Compound, Symmetry, Method, Remark, Result
ordered GeSe₀.₅S₀.₅, "Pmc2₁, #26", LDA, doubtful: it relaxed to a cell whose proportions differ from the given one's by over 8%, maximum phonon frequency at Γ (simulation cell) 296.9 1/cm; mixing enthalpy with respect to Pnma GeSe and Pnma GeS 6.503 meV/atom
WMo₂N₆, "C222, #21", r²SCAN, -, maximum phonon frequency at Γ (simulation cell) 1166 1/cm; mixing enthalpy with respect to P6422 WN₂ and P6422 MoN₂ 2.880 meV/atom
tetragonal BaPbO3, I4/mcm, optPBE-vdW, -, maximum phonon frequency at Γ (simulation cell) 556.1 1/cm
Cs₆Br₅Cl, "P-62m, #189", r²SCAN, -, maximum phonon frequency at Γ (simulation cell) 103.4 1/cm; mixing enthalpy with respect to P63/mmc CsCl and P63/mmc CsBr 1.809 meV/atom
Au₂Se₂BrCl, "P1, #1", r2SCAN+D3(BJ), -, maximum phonon frequency at Γ (simulation cell) 323.2 1/cm; mixing enthalpy with respect to P-1 AuSeCl and P-1 AuSeBr 0.276 meV/atom
PdRb₂AsP, "P2₁/m, #11", r²SCAN, -, maximum phonon frequency at Γ (simulation cell) 405.7 1/cm; mixing enthalpy with respect to Cmcm Rb₂PdP₂ and Cmcm Rb₂PdAs₂ 6.526 meV/atom
Sn₂Pb₂Se₂STe, "Pmmm, #47", PBEsol, -, maximum phonon frequency at Γ (simulation cell) 151.4 1/cm
MoNb₂, "P4/mmm, #123", SevenNet-l3i5 (machine-learned potential), -, maximum phonon frequency at Γ (simulation cell) 205.5 1/cm
HgMgTeSe, "Pmm2, #25", r²SCAN, -, maximum phonon frequency at Γ (simulation cell) 271.1 1/cm; mixing enthalpy with respect to P-4m2 MgHgTe₂ and P-4m2 MgHgSe₂ 14.09 meV/atom
TaInTlKSe₄, "I222, #23", r2SCAN+D3(BJ), -, maximum phonon frequency at Γ (simulation cell) 277.2 1/cm; mixing enthalpy with respect to I-42m KTl₂TaSe₄ and I-42m KIn₂TaSe₄ -1.988 meV/atom
HgCd₂MgO₄, "Cmmm, #65", HSE06, -, maximum phonon frequency at Γ (simulation cell) 494.9 1/cm
ordered Mg₀.₂₅Zn₀.₇₅Te, "P-43m, #215", PBEsol, -, maximum phonon frequency at Γ (simulation cell) 266.2 1/cm; mixing enthalpy with respect to F-43m ZnTe and F-43m MgTe 16.00 meV/atom
Al₂Ag₂SSe₃, "C2, #5", r²SCAN, -, maximum phonon frequency at Γ (simulation cell) 419.2 1/cm
SnAgBaNaTe₄, "I-4, #82", PET-OMAD-S (machine-learned potential), -, maximum phonon frequency at Γ (simulation cell) 182.3 1/cm
YFe2Si2, Fmmm, PET-OMat-S (machine-learned potential), -, maximum phonon frequency at Γ (simulation cell) 417.5 1/cm
ordered Sn₀.₁₂₅Si₀.₈₇₅, "P-43m, #215", PBEsol, -, maximum phonon frequency at Γ (simulation cell) 475.9 1/cm; mixing energy relative to Si and Sn in the Fd-3m structure 73.01 meV/atom
WSSe, Cm, GFN1-xTB (tight binding), doubtful: it relaxed to a cell whose proportions differ from the given one's by over 8%, maximum phonon frequency at Γ (simulation cell) 423.9 1/cm
GaAl₂Cu₃S₆, "C2/m, #12", r²SCAN, -, maximum phonon frequency at Γ (simulation cell) 459.4 1/cm; mixing enthalpy with respect to R-3m CuGaS₂ and R-3m CuAlS₂ 1.350 meV/atom
La2Se2S, R-3m, r2SCAN+D3(BJ), -, maximum phonon frequency at Γ (simulation cell) 227.9 1/cm
Be3SO2, Cmc21, HSE06, -, maximum phonon frequency at Γ (simulation cell) 767.9 1/cm; mixing enthalpy with respect to P63mc BeO and P63mc BeS 213.0 meV/atom
In2Ga2Te5S, Cm, rVV10, -, maximum phonon frequency at Γ (simulation cell) 229.2 1/cm; mixing enthalpy with respect to Cmc21 InGaS₃ and Cmc21 InGaTe₃ 39.48 meV/atom
SnIn₂ZnN₄, "Pmm2, #25", vdW-DF2, -, maximum phonon frequency at Γ (simulation cell) 556.9 1/cm
Al₂B₂As₃P, "Pm, #6", HSE06, -, maximum phonon frequency at Γ (simulation cell) 658.3 1/cm; mixing enthalpy with respect to Pmn21 AlBP₂ and Pmn21 AlBAs₂ 29.87 meV/atom
LiNaKCsTe₂, "Pmm2, #25", PBEsol, -, maximum phonon frequency at Γ (simulation cell) 258.6 1/cm; mixing enthalpy with respect to P4mm CsKNa₂Te₂ and P4mm CsKLi₂Te₂ 20.31 meV/atom